Calculations on the monoclinic CaBiS2Br(100) surface (#12) (slab thickness = 13.2 Å) with hybrid DFT (HSE06) yield a calculated band gap of 2.07 eV.
With hybrid DFT (HSE06), we obtain for In substituting for Si (site 4 of 7) in MoSi7C8 (P3m1) (14.3% In) a DOS near EF (about ±0.4 eV) of 0.115 states/eV per atom.
Calculations on a (100) slab of Ti2WB2 (thickness ≈ 9 Å, indices referred to the ordered cell, Zr substituted for the outermost Ti) with hybrid DFT (HSE06) yield a calculated band gap of 0.00 eV.
Calculations on the neutral O vacancy (V_O) (site 2 of 4) in monoclinic YLuGe2O7 (#5) (33 atoms per supercell, pure elements as reference) with hybrid DFT (HSE06) (remark: doubtful: it includes the strain energy of another functional's geometry) yield a defect formation energy of 4.08 eV.
With hybrid DFT (HSE06), we obtain for HgZn6Te7 (P1) a calculated width of the largest electronic gap close to EF of 1.702 eV and a calculated E_LUMO − E_HOMO of 1.702 eV.
With DFT (r2SCAN), we obtain for C substituting for O (next to 4 Ca) in Ca2Nb2O7 (Fd-3m) (1 in 28) (remark: doubtful: two programs disagree under PBEsol) a largest local magnetic moment (spin contribution) of 0.851 μB.
With PET-OMat-S (machine-learned potential), we obtain for the neutral Ti vacancy (V_Ti) in tetragonal LaTi2Ir2 (#139) (25 atoms per supercell, pure elements as reference) a defect formation energy of 2.65 eV.
With DFT (r2SCAN), we obtain for the trigonal Zr10Ga6N(10-11) surface (#162) (slab thickness = 8.7 Å) a work function of 3.46 eV.
With hybrid DFT (HSE06), we obtain for the tetragonal NaBaAgSnSe4(100) surface (#82) (slab thickness = 11.1 Å) a calculated min. direct gap of 2.303 eV.
Calculations on La2CuMn3Ge4 (P-4m2) with DFT-PBEsol yield a DOS near EF (about ±0.4 eV) of 0.642 states/eV per atom, a spin polarisation near the Fermi level of -17.30 % and a largest local magnetic moment (spin contribution) of 3.160 μB.
With hybrid DFT (HSE06), we obtain for Zn substituting for Al (site 2 of 2) in InGaAlSb3 (Pm) (1 in 4) a calculated width of the largest electronic gap close to EF of 0.747 eV and a calculated E_LUMO − E_HOMO of 0.000 eV.
Calculations on a Si substitutional on Ga (Si_Ga) in tetragonal La2Au4GaGe3 (#115) (1 out of 4) with DFT (r2SCAN) yield an a-axis lattice constant of 4.458 angstrom, a c-axis lattice parameter of 10.51 angstrom, a doped-site bond distance d_avg, averaged over the 4 nearest neighbours of 2.526 angstrom and a relative change in mean atomic volume of -0.162 %.
With DFT (LDA), we obtain for a neutral Sn vacancy in ZrRu2Sn (Fm-3m) (32-atom cell) a DOS near EF (about ±0.4 eV) of 0.658 states/eV per atom.
With DFT-PBEsol, we obtain for a neutral Mo interstitial (Mo_i) in monoclinic Mo2Ge3 (#12) (30-atom supercell, Mo-rich conditions) a defect formation energy of 0.18 eV.
Calculations on an atomically thin sheet of monoclinic ordered ZrSnS3.5Se0.5 (#6) (1 monolayer) with HSE06+D3 yield an ionization potential (IP) of 7.14 eV.
Calculations on the trigonal HgGeSe(11-20) surface (#156) (slab thickness = 9.8 Å) with DFT (r2SCAN) yield an ionization potential (IP) of 4.74 eV.